Calculated properties

| formula | symmetry | case | theory | remark | result |
|---|---|---|---|---|---|
| 4H hexagonal NdAlO3 | - | stress-free | HSE06 on r2SCAN+rVV10 geometries | not checked against measurements; the 4H hexagonal cell's phonons weren't tested | energy relative to the perovskite phase 460.9 meV per formula unit |
| amorphous SiO2 with 4.1 OH per nm² | - | reaction O-H* + O-Si(nPr)(OMe)2* → (O)2Si(nPr)(OMe)* + MeOH (later ligand exchange; following O-H* + Si(nPr)(OMe)3 → O-Si(nPr)(OMe)2* + MeOH; the grafted Si is bonded to one O of the surface), 1.45 nm² cell | HSE06-D3(BJ)//r2SCAN+rVV10 | r2SCAN+rVV10 missed its lab check on barriers; one patch of a glass that a learned potential made; the saddle covers only part of the step | activation barrier 1.37 eV; reverse barrier (from the adsorbed products) 0.97 eV |
| gas-phase reaction CH3CH2OH + cyclo[OSiH2OSiH2OSiH2] → CH3CH2OSiH2OSiH2OSiH2OH | - | second reactant: a molecular model of a siloxane ring of three Si; surface modeled: silica | transition-state theory with Eckart tunneling on PBE0-D3(BJ)//ωB97X-D3(BJ) | not checked against measurements | log10 of the rate constant in cm³ molecule⁻¹ s⁻¹ (100 °C, high-pressure limit) -25.3; log10 of the rate constant in cm³ molecule⁻¹ s⁻¹ (200 °C, high-pressure limit) -23.0; log10 of the rate constant in cm³ molecule⁻¹ s⁻¹ (300 °C, high-pressure limit) -21.5; log10 of the rate constant in cm³ molecule⁻¹ s⁻¹ (400 °C, high-pressure limit) -20.4 |
| gas-phase fragmentation of precursor ion [Zn(OSiH<sub>3</sub>)]⁻ to product ion [SiH<sub>3</sub>O]⁻ by neutral loss of Zn | - | - | ωB97M-V//ωB97X-D3(BJ) | not checked against measurements | dissociation energy at 0 K 0.95 eV |
| near-interface oxygen vacancy in the a-HfO<sub>2</sub>/a-In<sub>2</sub>O<sub>3</sub> stack with 2 Al substituted for 2 Hf next to the vacancy | - | 0.0 Å into the amorphous HfO2 from interface 1 | TASK | one site in one model; a metastable level in HSE06; the defect moves or rebonds away from this site; a nearby site is lower; a lower state of another sort isn't counted; the same calculation in HSE06 missed its lab check | transition level above valence band of amorphous In2O3 (+1/0) 0.55 eV |
| gaseous HfF2 | - | name: hafnium difluoride | ωB97X-D3(BJ) | - | zero-point energy 0.087 eV |
| dipolar dissociation (DD) channel e⁻ + NbO<sub>2</sub> → O⁻ + [NbO]⁺ + e⁻ (gas phase) | - | - | r2SCAN-D4//ωB97X-D3(BJ) | not checked against measurements | thermochemical threshold energy at 0 K 12.62 eV |
| clean Cu(111) | - | C atom (bonded to 3 H and Al; one of 2 alike) of intact adsorbed AlHMe2, coverage 1.14 per nm² | r2SCAN ΔSCF on r2SCAN+rVV10 geometries | its lab check passed, but had no case like this | core-level C 1s binding energy (from the Fermi level, calibrated to one measured line) 282.86 eV |
| AlAs (aluminum arsenide) | - | iron replacing aluminum, charge -1, 4 unpaired electrons, no free-carrier scattering | r2SCAN + T-matrix and Boltzmann transport | this method missed its lab check on dopants that give free carriers; the defect's scattering is probably a little low; leaves out scattering by the defect's spin or reorientation | threshold defect concentration (lowering the lattice thermal conductivity at 300 K by 10%) 5.5e+18 cm⁻³; threshold defect concentration (lowering the lattice thermal conductivity at 300 K by 50%) 8.5e+19 cm⁻³ |
| gas-phase dissociative ionization e⁻ + FeCpH → FeH⁺ + Cp + 2 e⁻ | - | - | r2SCAN-D4//ωB97X-D3(BJ) | not checked against measurements | thermochemical threshold energy at 0 K 11.36 eV |
| α-silicon nitride | - | platinum replacing silicon, on the 6c site with 4 N neighbours at a mean 1.74 Å | HSE06 | - | zero phonon line (hole capture at charge -2) 3.59 eV; relaxation energy (hole capture at charge -2) 0.83 eV; mean phonon energy (hole capture at charge -2) 78 meV; lower bound on the Huang Rhys factor (hole capture at charge -2) 10.6; classical barrier to nonradiative capture (hole capture at charge -2) 2.31 eV; emission peak if radiative (hole capture at charge -2) 2.76 eV |
| O_i in a melt-quenched a-InGaZnO<sub>4</sub> model, dT/dt = -270 K/ps during the quench | - | at a site where it rests at charge 0 as a peroxide ion, with O bonded to Ga at 2.10 Å, In at 2.19 Å, Ga at 2.28 Å, and O bonded to In at 2.22 Å, In at 2.24 Å, Fermi level at the conduction band minimum, against ½O2 | HSE06 | a learned potential made the glass; not checked against measurements, and a related check on crystals missed; one site in one model | formation energy (charge 0) 1.01 eV |
| a free-standing (001) film of 4 cation layers cut from tetragonal (P42/nmc) ZrO2 | - | indexed on a 3.6 × 3.6 × 5.2 Å cell, with 2 × (O replaced by 2 F) on each face per 26 Å² cell | r2SCAN+rVV10 | not checked against measurements; the film left that phase as it relaxed, and what it became depends on the search; the k-mesh can miss a band edge | ionisation energy (mean of both faces) 8.03 eV; electron affinity (mean of both faces) 3.65 eV; calculated band gap (counting any surface states) 4.38 eV |
| breaking of the Si-O bond in a cluster model of SiO<sub>2</sub>, SiF<sub>3</sub>-OSiH<sub>3</sub>, by HF with H<sub>3</sub>O⁺ participation in the aqueous phase | - | 3 further explicit waters, etchant at 1 mol/L, its parts already together, associative path | r2SCAN-D4/SMD//B3LYP-D4 | this method missed its lab check | Gibbs energy of the product complex relative to the separated reactants (25 °C) 31.6 kJ/mol |
| reaction Co(CO)3(NO)(g) + SiHCl3(g) + 7/2 H2(g) → CoSi(s) + 3 CO(g) + 3 HCl(g) + NH3(g) + H2O(g) | - | - | optB88-vdW//rev-vdW-DF2 | this method missed its lab check, putting depositions too far uphill | electronic reaction energy 1.01 eV; reaction free energy with each gas at 1 bar (200 °C) -0.51 eV; reaction free energy with each gas at 1 bar (300 °C) -0.88 eV; reaction free energy with each gas at 1 bar (400 °C) -1.24 eV |
| Ru<sub>80</sub>C<sub>20</sub> as a non-crystalline solid | - | melt-quenched | r2SCAN on PBEsol geometries | not fully relaxed; a learned potential made the glass | density of states at the Fermi level 0.83 states/(eV atom) |
| reaction Si3H8* + Cl* → SiH3SiH2SiH2* + HCl* on Si-terminated C54-TiSi2(111) precovered with 10.3 Cl per nm² | - | 1.36 nm² cell | optB88-vdW//rev-vdW-DF2 | the same calculation in rev-vdW-DF2 missed its lab check on clean surfaces' barriers; the surface itself rearranges; the layer rearranges into a lower form than its reference; an adsorbed state may be short-lived; it may split as it lands; the layer has a lower arrangement that the search missed; the barrier may be too high, as the path starts above the reactants' lowest state; may include a further rebuilding of the surface | activation barrier from the separately adsorbed reactants 2.95 eV |
| bare GaN(10-10) | - | ordered monolayer of the thiol C18H38S (R-SH → RS* + H*, R = octadecyl, H* on a surface anion), 3.04 molecules per nm², 1 per cell | optB88-vdW on rev-vdW-DF2 geometries | this kind of calculation missed its lab check; such changes were mostly too negative | change in work function on coating (the step in the vacuum level, with no band bending) -0.21 eV |
| vacancy-compensated Be-doped Hf<sub>0.5</sub>Zr<sub>0.5</sub>O<sub>2</sub> in the antipolar Pbca structure, 3.12% Be on cation sites, 1.56% V_O on O sites | - | stress-free, one quasi-random Zr16Hf15BeO63 cell | r2SCAN+rVV10 | - | effective coordination number of Be 3.0; mean bond length of Be 1.573 Å; effective coordination number of Hf 6.7; mean bond length of Hf 2.128 Å; effective coordination number of Zr 6.7; mean bond length of Zr 2.147 Å |
| rutile titanium dioxide | P4<sub>2</sub>/mnm | fluorine replacing oxygen, charge 0, spin 1/2, about Cs symmetry, nucleus: Ti with 6 O at 1.88 to 2.01 Å, 2.84 Å from the atom with the most spin | PBEsol on HSE06 geometries | - | net spin on the atom (in its Voronoi cell) 0.154 electrons |
| β-gallium oxide | - | oxygen vacancy paired with germanium replacing gallium, charge +1, on the O site with 3 Ga at 1.84 to 1.94 Å and the Ga site with 4 O at 1.84 to 1.87 Å, atom: Ge with 3 O at 1.82 to 1.85 Å and 1 Ga at 2.58 Å, part of the defect | HSE06 ΔSCF on r2SCAN geometries | such values missed their lab check | core-level Ge 2p binding-energy shift (relative to Ge on Ga's site at charge +1) -0.92 eV |
| clean Si(001)-(2×1) under −3.0% biaxial strain | - | reaction C (adatom) + Si (top layer) → C (top layer) + Si (adatom) (an adatom's exchange into the top layer), 2.22 nm² cell | r2SCAN+rVV10 | - | zero-point correction to the activation barrier -0.04 eV; zero-point correction to the reaction energy -0.01 eV |
| amorphous mixed oxide of indium, gallium and zinc in the atomic proportions 1:1:2 | - | Ga atom (bonded to 4 O; 2.59 Å from the defect) at an O vacancy holding two H (charge +2; as one H on metal and a hydroxyl; the missing O was bonded to 1 In, 1 Ga and 2 Zn; nearest metals In at 2.0 Å, Zn at 2.2 Å, Zn at 2.4 Å, Ga at 2.6 Å and Zn at 3.5 Å) | r2SCAN | such values missed their lab check; a learned potential made the glass; includes a lasting rearrangement of the glass | quadrupole coupling C_Q of ⁷¹Ga 24.6 MHz; field-gradient asymmetry η 0.43 |
| metal-insulator-metal stack (amorphous HfO<sub>2</sub>, TiN(001) electrodes, O excess of 5.2 atoms/nm²) | - | O atom (bonded to 2 Hf at 1.95 to 1.96 Å with an angle of 141°; 4.5 Å into the amorphous HfO2 from the electrode's outer plane) in a stack | PBEsol ΔSCF on r2SCAN geometries | atoms' shifts narrowly missed their lab check; one small model of the interface; the stack has a lower, rebuilt form; the shift's zero is unsure by a few tenths of an eV | core-level O 1s binding-energy shift (relative to the mean line 3 to 5.5 Å from the metal in the amorphous HfO2) -0.60 eV; initial-state part of the O 1s shift (relative to the mean line 3 to 5.5 Å from the metal in the amorphous HfO2) -0.52 eV; final-state (screening) part of the O 1s shift (relative to the mean line 3 to 5.5 Å from the metal in the amorphous HfO2) -0.08 eV |